Computed values

Formula	Symmetry	Case	Theory	Remark	Result
Ni5Pt2Fe3(1 1 0)	P4/mmm	5.5-Å-thick slab	HSE06 hybrid DFT	-	work function Φ 4.66 eV
ZrHf3Se7Te	P3m1	substitutional Br on the Se site (BrSe) (site 5 of 7), substitution level 1/21	r2SCAN+D3(BJ)	-	substitutional energy 0.00 eV
ordered GaP0.375As0.625	R3m	neutral O interstitial (O_i), 48-atom supercell, elemental reference states	DFT (PBEsol)	-	E_form -1.58 eV
W3MoRu12	Pmm2	neutral B interstitial, 32-atom cell	rev-vdW-DF2	-	density of electronic states g(E) within roughly 0.4 eV on either side of the Fermi level 0.872 states/eV per atom
AgTiZr(1 1 0)	P4/nmm	9.8-Å-thick slab	HSE06 hybrid DFT	-	calculated band gap E_g 0.00 eV
wurtzite MnSe(10-10)	-	10.8-Å-thick slab	HSE06 hybrid DFT	not the ground state	net magnetic moment μ 2.50 Bohr magnetons per atom
Pt2Ta2HfS10	P-1	neutral interstitial Hf (Hf_i), 30-atom supercell, elemental reference states	r2SCAN+D3(BJ)+SOC	doubtful: it includes the strain energy of another functional's geometry	E_form -2.67 eV
MgPd2Cu	-	(110) film, about 11 Å thick, with Mn for the outermost Cu	HSE06 hybrid DFT	-	density of electronic states g(E) within roughly 0.2 eV on either side of the Fermi level 0.236 states/eV per atom; highest spin moment of any atom 4.502 μB